Crystal, System, Method, d(B–C) at the TS (bond formed) [angstrom], d(C–Si) at the TS (bond formed) [angstrom], TS bond length of the B–C bond that is cleaved [angstrom], Lower bound on ν_imag at the transition state [cm-1]
otherwise H-covered 4H-SiC(0001) with bilayer steps, "reaction B(CH3)3(g) → B(CH3)2* + CH3* (dissociative adsorption; B(CH3)2 goes to the C atom and CH3 to the Si atom) at an atom of a step's edge and a top atom bonded to it (bare C and bare Si), 2.62 nm² cell", r2SCAN+rVV10, 2.55, 2.41, 1.62, 111